First-principles data

Compound; System; Theory; Δμ_⊥ per cell (outward positive, post-step minus pre-step surface, any gas product gone) [e Å]
Si(100)-2×1 with the dangling bond of every dimer atom saturated by one H; "etch step (*Si)2(*SiH)SiF + HF(g) + H2O(g) → (*Si)2SiF2 + *SiH2 + H2O(g) (HF breaking the Si-Si dimer bond, with H2O as the proton's relay; biaxially strained by +2%), 1.23 nm² cell"; r2SCAN+rVV10; -0.01